Calculated properties

[PET-OMAD-S (machine-learned potential)] Ta₈Hg intermetallic [I4/mmm] (remark: without LO-TO splitting): highest zone-center phonon frequency = 162 cm-1
[MACE-MPA-0 (machine-learned potential)] lead tin telluride (Pb₅SnTe₆) [C2/m] (remark: without LO-TO splitting): highest zone-center phonon frequency = 101 cm-1
[vdW-DF-C09] Mg5AgIn [P4/mmm] (remark: without LO-TO splitting): highest zone-center phonon frequency = 279 cm-1
[PET-OMat-S (machine-learned potential)] Hf2TiRuO8 [C2/m] (remark: without LO-TO splitting): highest zone-center phonon frequency = 762 cm-1
[PET-OMat-S (machine-learned potential)] IrCo2Ni8 [C2/m] (remark: without LO-TO splitting): highest zone-center phonon frequency = 264 cm-1
[SevenNet-l3i5 (machine-learned potential)] Hf₂Co₃Ni₄ intermetallic [C2/m] (remark: without LO-TO splitting): highest zone-center phonon frequency = 342 cm-1
[PET-OMat-S (machine-learned potential)] Mg2TaPt4Si3 [P-4m2] (remark: without LO-TO splitting): highest zone-center phonon frequency = 443 cm-1
[EAM (force field)] Co₂PtCu₈ intermetallic [C2/m] (remark: without LO-TO splitting): highest zone-center phonon frequency = 283 cm-1